According to r²SCAN+rVV10, the reaction O-H* + Mo(PhEt)2 → O-Mo(PhEt)(PhEt·H)* (Mo(PhEt)2 = bis(ethylbenzene)molybdenum) at a full inhibitor layer of (dimethylamino)trimethylsilane (bound by SiMe3(NMe2) + H* → SiC3H9* + C2H7N; 2.8 per nm²) on amorphous SiO2 with 4.1 OH per nm² (1.45 nm² cell) (remark: a spectator ligand has slipped on or left its metal; an unconfirmed saddle; one patch of a glass that a learned potential made; the slab has a lower form) has a length of the reacting H–C bond in the transition-state structure of 1.74 angstrom, a length of the reacting Mo–O bond in the transition-state structure of 2.42 angstrom, a length of the reacting O–H bond in the transition-state structure of 1.50 angstrom and a length of the reacting Mo–C bond in the transition-state structure of 2.20 angstrom.
According to r²SCAN+rVV10, the reaction O-H* + AlMe2(OiPr) → O-AlMe(OiPr)* + CH4 (AlMe2(OiPr) = isopropoxodimethylaluminium) at a full inhibitor layer of (dimethylamino)trimethylsilane (bound by SiMe3(NMe2) + H* → SiC3H9* + C2H7N; 2.7 per nm²), less one molecule per cell, on a-Al2O3 (7.2 OH/nm²) (1.11 nm² periodic slab model) (remark: one patch of a glass that a learned potential made; the slab has a lower form) has a length of the reacting H–C bond in the transition-state structure of 1.42 angstrom, a length of the reacting Al–O bond in the transition-state structure of 2.87 angstrom, a length of the reacting O–H bond in the transition-state structure of 1.22 angstrom and a length of the reacting Al–C bond in the transition-state structure of 2.10 angstrom.
According to r²SCAN+rVV10, the reaction O-H* + HfCp2Me2 → O-Hf(C5H5)2Me* + CH4 (HfCp2Me2 = bis(cyclopentadienyl)dimethylhafnium) at a full inhibitor layer of acetylacetone (enol) (bound by Hacac + OH* → C5H7O2* + H2O; 3.3 per nm²) on a-HfO2 (6.7 OH/nm²) (1.19 nm² periodic slab model) (remark: a surface atom is drawn up, over an unknown barrier; an unconfirmed saddle; one patch of a glass that a learned potential made) has a length of the reacting H–C bond in the transition-state structure of 1.43 angstrom, a length of the reacting Hf–O bond in the transition-state structure of 2.24 angstrom, a length of the reacting O–H bond in the transition-state structure of 1.16 angstrom and a length of the reacting Hf–C bond in the transition-state structure of 2.61 angstrom.
At the r²SCAN+rVV10 level, the reaction N-H* + Ru(EtCp)(dmpd) → N-Ru(dmpd)* + EtCpH (Ru(EtCp)(dmpd) = (2,4-dimethylpentadienyl)(ethylcyclopentadienyl)ruthenium) at a full inhibitor layer of acetic acid (bound by AcOH + NH2* → C2H3O2* + NH3; 4.3 per nm²), less one molecule per cell, on amorphous Si3N4 with 4.3 NH2 and 4.3 NH per nm² (1.16 nm² cell) (remark: a spectator ligand has slipped on or left its metal; one patch of a glass that a learned potential made; the slab has a lower form) shows a length of the reacting H–C bond in the transition-state structure of 1.54 angstrom, a length of the reacting Ru–N bond in the transition-state structure of 2.03 angstrom, a length of the reacting N–H bond in the transition-state structure of 2.34 angstrom, a smallest of 5 reacting Ru–C interatomic distances at the saddle point of 2.12 angstrom and a longest of 5 reacting Ru–C distances in the TS geometry of 2.24 angstrom.